Simulation summary

Bi2O2S [Pnnm] by r²SCAN → rms atomic displacement of bismuth per Cartesian direction at 298 K 0.105 angstrom, rms atomic displacement of oxygen per Cartesian direction at 298 K 0.091 angstrom, rms atomic displacement of sulfur per Cartesian direction at 298 K 0.140 angstrom
Bi2SeS2 [R-3m], holes by r2SCAN + SOC (remark: The undoped crystal's own electrons and holes change the coefficient by 10 μV/K or more up to 10¹⁹ per cm³ at 600 K and up to 10²⁰ at 900 K, and the second set's often at heavier doping and lower temperature too. Those values, of which some even have their sign reversed, hang on the gap, and on giving electrons and holes the same relaxation time. r2SCAN usually makes a gap too narrow. HSE06 gives these bands a gap of 0.62 eV) → (PF/τ)_max (600 K) 65 ×10¹⁰ W/(m K² s), (PF/τ)_max (900 K) 100 ×10¹⁰ W/(m K² s)